DFT results

Formula & Case & Functional & Remark & In 3d binding energy relative to the average for indium in the defect-free film [eV] \\
\hline
a-In-Zn-O (cation ratio In:Zn = 2:1) & In atom (neighbours O at 2.06, 2.12, 2.20 and 2.21 Å; H at 1.79 Å; nearest metal Zn at 3.25 Å; 1.79 Å from the defect) at an O vacancy holding one H (charge +1; as H on metal; the missing O was bonded to 4 In; nearest metals In at 2.1 Å, In at 2.2 Å, In at 2.4 Å, In at 2.8 Å and Zn at 3.7 Å) & r²SCAN ΔSCF & not checked against measurements; a learned potential made the glass; the structure isn't a minimum in HSE06; without the cell's charged background, about 0.2 eV higher per unit of positive charge & 0.23 \\